Calculated properties

## MgLaPd2Ge2 (space group P-3m1), (10-10) facet, 3.7 Å film
r2SCAN results
mean distance to the nearest neighbour: 2.578 Å
distance between the film's outermost nuclei: 2.531 Å
shortest distance between two atoms: 2.392 Å

## Mn3Cr3Fe5Si5 (space group R3m)
r2SCAN results
remark: doubtful
net magnetic moment: 0.19 μB per atom

## FeCo3Ga2 (space group P4/mmm), (110) surface, 8.0 Å film
PBEsol results
mean distance to the nearest neighbour: 2.391 Å
distance between the film's outermost nuclei: 6.449 Å
shortest distance between two atoms: 2.337 Å

## CeAgCd2 (space group Fm-3m), (110) facet, 5.0 Å film
PBEsol results
spin polarisation near the Fermi level: 78.06 %
largest spin moment on one atom: 0.966 μB

## FePt3 (space group P63/mmc)
vdW-DF2 results
remark: doubtful
spin polarisation near the Fermi level: -32.81 %

## AuIn (space group Cmcm), (001) facet, 6.4 Å film
HSE06 results
remark: doubtful: it includes the strain energy of another functional's geometry
surface energy: 0.79 J/m²

## ThPtIn (space group P-62m), neutral Th-on-In antisite, 27-atom cell, from the pure elements
r2SCAN results
formation energy: 1.57 eV

## Mg2CdSe3 (space group Cc), (010) facet, 6.3 Å film
HSE06 results
calculated smallest direct gap: 3.197 eV